Simulation summary

1. the first intermediate in the aqueous cleavage of the Ge-F bond of [GeF4-F]⁻ by water, 3 further explicit waters, in pure water, associative path; at this point: adduct: ωB97M-V/SMD//B3LYP-D4 Ge-F Wiberg bond order (bond to the leaving group) 0.51, intrinsic atomic orbital partial charge on the central germanium atom 1.88 e, leaving F atom charge (IAO) -0.62 e, Wiberg index of the Ge–O bond just formed 0.44
2. intermediate in the aqueous cleavage of the Ge-F bond of Ge(OH)3-F by acid hydrolysis with H3O⁺, 3 further explicit waters, etchant at 1 mol/L, associative path; at this point: adduct: ωB97M-V/SMD//B3LYP-D4 Ge-F Wiberg bond order (bond to the leaving group) 0.53, intrinsic atomic orbital partial charge on the central germanium atom 1.80 e, leaving F atom charge (IAO) -0.63 e
3. first intermediate in the aqueous cleavage of the Ge-F bond of Ge(OH)3-F by H2O2 (keeping its O-O bond), 3 further explicit waters, etchant at 1 mol/L, associative path; at this point: adduct: ωB97M-V/SMD//B3LYP-D4 Ge-F Wiberg bond order (bond to the leaving group) 0.55, intrinsic atomic orbital partial charge on the central germanium atom 1.79 e, leaving F atom charge (IAO) -0.62 e